Calculated properties

formula  space group  case  method  remark  result
Pt₂Si  I4/mmm  vacant Si site (Va_Si)  r2SCAN  not checked against measurements; a lower path may exist  migration volume (along c) 11.4 Å³; Vineyard attempt frequency (along c) 9.8 THz; magnitude of the saddle's imaginary frequency (along c) 4.0 THz
Al₃Ta  I4/mmm  complex of one Al atom on an Ta site and one Ta vacancy, Strukturbericht D0_22  r2SCAN  not checked against measurements  migration volume (along c) 8.7 Å³; Vineyard attempt frequency (along c) 810 THz; magnitude of the saddle's imaginary frequency (along c) 3.0 THz
Al8Mo3  C2/m  interstitial Mo, cell with β = 101°  r2SCAN  not checked against measurements; its lowest form is Mo on Al's site plus Al interstitial; a lower path may exist; the path runs obliquely to this direction  migration volume (along c) 5.9 Å³; Vineyard attempt frequency (along c) 1.0 THz; magnitude of the saddle's imaginary frequency (along c) 3.1 THz
VSi₂  P6₂22  vacant vanadium site (Va_V)  r2SCAN  not checked against measurements; a lower path may exist; uses lower magnetic states in which it wasn't relaxed  migration volume (along c) 9.3 Å³; Vineyard attempt frequency (along c) 25 THz; magnitude of the saddle's imaginary frequency (along c) 3.7 THz
Os₂Al₃  I4/mmm  complex of one Al atom on an Os site and one Os vacancy  r2SCAN  not checked against measurements; a lower path may exist; uses lower magnetic states in which it wasn't relaxed  migration volume (along c) -1.1 Å³; Vineyard attempt frequency (along c) 6.4 THz; magnitude of the saddle's imaginary frequency (along c) 1.6 THz
ScSi  Cmcm  interstitial Si  r2SCAN  not checked against measurements  migration volume (along c) 10.1 Å³; Vineyard attempt frequency (along c) 2.4 THz; magnitude of the saddle's imaginary frequency (along c) 1.4 THz
NiAl  Pm-3m  vacant Al site (Va_Al)  r2SCAN  not checked against measurements; its lowest form is Ni vacancy plus Ni on Al's site  migration volume 6.3 Å³; Vineyard attempt frequency 9.5 THz; magnitude of the saddle's imaginary frequency 5.0 THz
Al3Zr  Pm-3m  Al on Zr's site paired with one Zr vacancy  r2SCAN  not checked against measurements  migration volume 5.4 Å³; Vineyard attempt frequency 200 THz; magnitude of the saddle's imaginary frequency 2.6 THz
TiSi2  Cmcm  Si vacancy  r2SCAN  not checked against measurements  migration volume (along a) -1.4 Å³; Vineyard attempt frequency (along a) 52 THz; magnitude of the saddle's imaginary frequency (along a) 3.7 THz
HfSi  Pnma  Hf on Si's site paired with one Si vacancy  r2SCAN  not checked against measurements; uses lower magnetic states in which it wasn't relaxed  migration volume (along a) 12.0 Å³; Vineyard attempt frequency (along a) 4.0 THz; magnitude of the saddle's imaginary frequency (along a) 2.7 THz
PdAl  P213  Pd vacancy  r2SCAN  not checked against measurements  migration volume 5.6 Å³; Vineyard attempt frequency 11 THz; magnitude of the saddle's imaginary frequency 2.7 THz
Ir  Fm-3m  vacancy (Va_Ir)  r2SCAN  not checked against measurements  migration volume 3.5 Å³; Vineyard attempt frequency 67 THz; magnitude of the saddle's imaginary frequency 2.4 THz
NbSi₂  P6₂22  Nb self-interstitial (Nbᵢ)  r2SCAN  not checked against measurements; a lower path may exist  migration volume (in the basal plane) 5.2 Å³; Vineyard attempt frequency (in the basal plane) 2.6 THz; magnitude of the saddle's imaginary frequency (in the basal plane) 2.4 THz
RhSi  Pnma  Rh on Si's site paired with one Si vacancy  r2SCAN  not checked against measurements; a lower path may exist  migration volume (along b) 4.3 Å³; Vineyard attempt frequency (along b) 1.4 THz; magnitude of the saddle's imaginary frequency (along b) 2.4 THz
HfAl  Cmcm  interstitial Al  r2SCAN  not checked against measurements  migration volume (along b) 3.2 Å³; Vineyard attempt frequency (along b) 18 THz; magnitude of the saddle's imaginary frequency (along b) 3.7 THz
CaSi  Cmcm  Ca vacancy  r2SCAN  not checked against measurements; uses lower magnetic states in which it wasn't relaxed  migration volume (along a) 5.3 Å³; Vineyard attempt frequency (along a) 10 THz; magnitude of the saddle's imaginary frequency (along a) 3.1 THz
Ru2Si  Pnma  Si vacancy  r2SCAN  not checked against measurements; its lowest form is Ru vacancy plus Ru on Si's site  migration volume (along a) 0.8 Å³; Vineyard attempt frequency (along a) 820 THz; magnitude of the saddle's imaginary frequency (along a) 4.4 THz
Al3Nb  I4/mmm  Al on Nb's site paired with one Nb vacancy, D022 structure  r2SCAN  not checked against measurements  migration volume (along c) 5.9 Å³; Vineyard attempt frequency (along c) 1100 THz; magnitude of the saddle's imaginary frequency (along c) 3.5 THz
Ni₂Si  Pnma  vacant Ni site (Va_Ni)  r2SCAN  not checked against measurements  migration volume (along b) 3.1 Å³; Vineyard attempt frequency (along b) 2.0 THz; magnitude of the saddle's imaginary frequency (along b) 3.1 THz
CaSi₂  R-3m  vacant Ca site (Va_Ca)  r2SCAN  not checked against measurements; a lower path may exist  migration volume (along c) 37.8 Å³; Vineyard attempt frequency (along c) 25 THz; magnitude of the saddle's imaginary frequency (along c) 5.4 THz
Al₃V  I4/mmm  vacant Al site (Va_Al), Strukturbericht D0_22  r2SCAN  not checked against measurements; uses lower magnetic states in which it wasn't relaxed  migration volume (in the basal plane) -0.1 Å³; Vineyard attempt frequency (in the basal plane) 11 THz; magnitude of the saddle's imaginary frequency (in the basal plane) 3.8 THz
Al₆Re  Cmcm  Al self-interstitial (Alᵢ)  r2SCAN  not checked against measurements  migration volume (along b) 3.4 Å³; Vineyard attempt frequency (along b) 0.34 THz; magnitude of the saddle's imaginary frequency (along b) 1.7 THz
ZrSi₂  Cmcm  complex of one Si atom on an Zr site and one Zr vacancy  r2SCAN  not checked against measurements; a lower path may exist  migration volume (along b) 16.8 Å³; Vineyard attempt frequency (along b) 140 THz; magnitude of the saddle's imaginary frequency (along b) 2.9 THz
Al₄Ca  I4/mmm  V_AlV_Ca  r2SCAN  not checked against measurements; a lower path may exist  migration volume (in the basal plane) 32.3 Å³; magnitude of the saddle's imaginary frequency (in the basal plane) 2.0 THz